Crystal, Symmetry, Case, Method, Result
Na2Cr(CO3)(PO4), "P21/m, monoclinic", -, r2SCAN+U, distance to the next valence band of its spin 0.00 eV
Fe4Si, "I4/m, tetragonal", -, r²SCAN, unscreened plasma energy of free electrons 5.95 eV; lowest plasmon 19.26 eV; plasmonic quality −ε1/ε2 at 633 nm 0.19; sunlight absorbed by an opaque piece 36 %; daylight through a 10 nm film 26 %; width of hyperbolic range 0.00 eV
CrGeMoO6, P42nm, -, r2SCAN+U, bulk modulus 249 GPa
Mg5Ga, "Cmmm, orthorhombic", -, r²SCAN, mean Bader charge (Mg) 0.73 e; mean Bader charge (Ga) -3.67 e
Ba4CaF10, "I4/m, tetragonal", -, r²SCAN, electron mass (in the ab plane) 0.57 m_e; electron mass (along c) 0.53 m_e
SrAlCmO4, "I4mm, tetragonal", -, r²SCAN, mean Bader basin volume (Sr) 15.0 Å³; mean Bader basin volume (Al) 3.1 Å³; mean Bader basin volume (Cm) 16.8 Å³; mean Bader basin volume (O) 12.7 Å³
CaFe4Si6, "I-42m, tetragonal", -, r2SCAN shifted to the HSE06 gap, refractive index at long wavelengths 5.77; electronic permittivity 33.2; refractive index at 589 nm 4.09; birefringence at long wavelengths 0.693; birefringence at 589 nm 0.606; onset of direct absorption at 1 per μm 0.27 eV
BaRhIrGa2, P4/nmm, -, r²SCAN, mean Bader charge (Ba) 1.26 e; mean Bader charge (Rh) -0.73 e; mean Bader charge (Ir) -1.32 e; mean Bader charge (Ga) 0.40 e
Ti2PtCu2AuZn2, "P-4m2, tetragonal", -, r²SCAN, states at Fermi level with spin-orbit coupling 0.63 per eV per atom
MnPtZn2, "Pmmn, orthorhombic", -, r²SCAN, mean Bader basin volume (Mn) 11.3 Å³; mean Bader basin volume (Pt) 21.0 Å³; mean Bader basin volume (Zn) 12.3 Å³
LaY6Sc, P4/mmm, -, r²SCAN, mean Bader charge (La) -0.19 e; mean Bader charge (Y) 0.21 e; mean Bader charge (Sc) -0.78 e
La2CoSi3, "Fmmm, orthorhombic", -, r²SCAN, elastic constant (C11) 203 GPa; elastic constant (C12) 42.4 GPa; elastic constant (C13) 44.3 GPa; elastic constant (C22) 151 GPa; elastic constant (C23) 41.7 GPa; elastic constant (C33) 202 GPa
Ti2Zn, "Cmcm, orthorhombic", -, r²SCAN, formation energy -0.15 eV per atom
K2HfS3, "Cmcm, orthorhombic", -, r2SCAN+rVV10, distance to the next valence band 0.20 eV
Na2MoO3(SeO3), "P213, cubic", -, r2SCAN shifted to the HSE06 gap, refractive index at long wavelengths 1.87; electronic permittivity 3.50; refractive index at 589 nm 1.92; Abbe number 26; onset of direct absorption at 1 per μm 5.11 eV; calculated onset above band gap 0.02 eV
Pd8Au2Ge, "C2/m, monoclinic", -, r²SCAN, shear modulus 36.0 GPa; Young's modulus 101 GPa; Poisson ratio 0.40; density 12.9 g/cm³; hydrostatic bulk modulus 164 GPa; universal anisotropy index 5.3
SrGa2NpBr8, "P2/m, monoclinic", -, r2SCAN+rVV10, nearest neighbours (Np–Br) 2.71 Å; nearest neighbours (Ga–Br) 2.85 Å; nearest neighbours (Sr–Br) 3.01 Å
CsAgThS3, Cmcm, -, r2SCAN+rVV10, hole mass (along a) 0.99 m_e; hole mass (along c) 1.4 m_e; hole mass (along b) 3.0 m_e
SrPd4Au2, "I4/mmm, tetragonal", -, r²SCAN, interband ε2 (0.5 eV) 42; interband ε2 (0.75 eV) 42; interband ε2 (1 eV) 33; interband ε2 (1.25 eV) 27; interband ε2 (1.5 eV) 20; interband ε2 (2 eV) 16
AuCu3-type GdSn3, -, -, r²SCAN, states at the Fermi level per eV per atom of its element (Gd 5d) 0.51; states at the Fermi level per eV per atom of its element (Gd 4f) 0.16; states at the Fermi level per eV per atom of its element (Sn 5s) 0.099; states at the Fermi level per eV per atom of its element (Sn 5p) 0.41
GdYI6, C2, 155Gd Mössbauer spectrum, r2SCAN+rVV10, isomer shift against a source in SmPd3 (Gd) 0.53 mm/s; quadrupole coupling (Gd) 0.05 mm/s; field gradient Vzz (Gd) 0.125 ×10²¹ V/m²; field gradient's asymmetry (Gd) 0.61
C4H7O3N, "Pc, monoclinic", -, r2SCAN+rVV10, mean Bader basin volume (C) 6.9 Å³; mean Bader basin volume (H) 4.8 Å³; mean Bader basin volume (O) 17.3 Å³; mean Bader basin volume (N) 17.4 Å³
Ti5Au2Al, I4/mmm, -, r²SCAN, magnetic moment 0.00 μB per atom
La2NiO3F2, "Cccm, orthorhombic", -, r2SCAN+U shifted to the HSE06 gap, refractive index at long wavelengths 1.94; electronic permittivity 3.77; refractive index at 589 nm 1.98; birefringence at long wavelengths 0.028; birefringence at 589 nm 0.034; Abbe number 41
Cr3Pd12Al, "P4/mmm, tetragonal", -, r²SCAN, mean Bader charge (Cr) 1.02 e; mean Bader charge (Pd) -0.40 e; mean Bader charge (Al) 1.76 e
Na2Li2NpO4, "C2/m, monoclinic", -, r²SCAN, electron density of states mass 6.8 m_e; effective density of conduction states at 300 K 4.4e+20 per cm³; distance to the next conduction band of its spin 0.20 eV; hole mass 48 m_e; hole density of states mass 26 m_e; effective density of valence states at 300 K 3.3e+21 per cm³
Sc2CSb, "P63/mmc, hexagonal", -, r²SCAN, bulk modulus 106 GPa
Sr2La2CuMnO8, Pmmm, -, r2SCAN+U, mean Bader charge (Sr) 1.58 e; mean Bader charge (La) 2.11 e; mean Bader charge (Cu) 1.29 e; mean Bader charge (Mn) 1.86 e; mean Bader charge (O) -1.32 e
ScOF, "Fddd, orthorhombic", -, r2SCAN shifted to the HSE06 gap, refractive index at 589 nm (along a) 1.79; refractive index at 589 nm (along b) 1.84; refractive index at 589 nm (along c) 1.85
CaNi2In9, P6/mmm, -, r²SCAN, states at the Fermi level 0.44 per eV per atom
Ruddlesden-Popper K3Ni2F7, -, -, r2SCAN+U, distance to the next valence band of its spin 0.00 eV
Au12Ge, "Im-3, cubic", -, r²SCAN, shear modulus 16.1 GPa; Young's modulus 46.5 GPa; Poisson ratio 0.44; density 17.4 g/cm³; hydrostatic bulk modulus 139 GPa; universal anisotropy index 1.6